U2AmO6 (P2); r2SCAN+U shifted to the HSE06 gap; refractive index at long wavelengths 2.68; electronic permittivity 7.17; refractive index at 589 nm 2.17; birefringence at long wavelengths 0.288; birefringence at 589 nm 0.516; onset of direct absorption at 1 per μm 1.28 eV
PbGaBrCl2 (P2_1/m, #11); DFT-HSE06; theoretical band gap 3.7 eV
GaH2P3O10·2H2O (P2/c, #13); r2SCAN+rVV10; hydrostatic bulk modulus 32.0 GPa
gamma-sodium molybdate; DFT-r2SCAN; shear modulus 14.8 GPa; Young's modulus 39.4 GPa; Poisson ratio 0.33; density 3.27 g/cm³; hydrostatic bulk modulus 36.6 GPa; universal anisotropy index 6.5 [measured: Na2MoO4 (cubic, H1_1 type, Fd-3m): density 3.6 g/cm³]
K2U7O22 (Pbam, #55); DFT-r2SCAN; mean Bader charge (K) 0.91 e; mean Bader charge (U) 3.03 e; mean Bader charge (O) -1.05 e
Tl2SrCaCl6 (R3); r2SCAN shifted to the HSE06 gap with spin–orbit coupling; refractive index at long wavelengths 1.81; electronic permittivity 3.26; refractive index at 589 nm 1.85; birefringence at long wavelengths 0.028; birefringence at 589 nm 0.031; Abbe number 27
hexalithium uranate (R-3m, #166); DFT-r2SCAN; mean Bader charge (Li) 0.89 e; mean Bader charge (U) 2.95 e; mean Bader charge (O) -1.38 e
SrSnF6 (R-3, #148); DFT-r2SCAN; formation energy -3.3 eV/atom
Cu3Ag (P2_1/m, #11); DFT-r2SCAN; mean interband ε2 from 800 to 2500 nm 13
AgTa2O6 (P4/mmm); DFT-r2SCAN; interband ε2 (3 eV) 0.14; interband ε2 (5 eV) 4.8
TmZnGa (P6_3/mmc, #194); DFT-r2SCAN; field gradient Vzz (Zn) 6.91 ×10²¹ V/m²; field gradient's asymmetry (Zn) 0.00; quadrupole coupling size (Zn) 20.4 MHz; highest NQR line (Zn) 6.12 MHz; field gradient Vzz (Ga) 4.52 ×10²¹ V/m²; field gradient's asymmetry (Ga) 0.00
Mg2Fe3As (R-3m, #166); DFT-r2SCAN; plasma frequency 2.55 eV; rms Fermi velocity 2.05 ×10⁵ m/s; resistivity times mean free path 17.4 ×10⁻¹⁶ Ω m²; lowest plasma frequency 2.16 eV; highest plasma frequency 2.73 eV; resistivity times mean free path along best axis 14.8 ×10⁻¹⁶ Ω m²
MgBr2·H2O (Pnma, #62); r2SCAN+rVV10; electron effective mass 0.33 m_e
MoRh3Zn2 (P4/mmm); DFT-r2SCAN; states at the Fermi level per eV per atom of its element (Mo 4d) 0.95; states at the Fermi level per eV per atom of its element (Rh 4d) 0.64; states at the Fermi level per eV per atom of its element (Zn 3d) 0.021
ZnMn4O8 (R-3m, #166); r2SCAN+U shifted to the HSE06 gap; refractive index at long wavelengths 2.38; electronic permittivity 5.65; refractive index at 589 nm 2.65; birefringence at long wavelengths 0.352; birefringence at 589 nm 0.729; onset of direct absorption at 1 per μm 1.77 eV
Ti3VAl2C2 (P3m1); DFT-r2SCAN; electrons per atom (filled shells, C 2p) 3.3; band centre from the Fermi level (filled shells, C 2p) -3.70 eV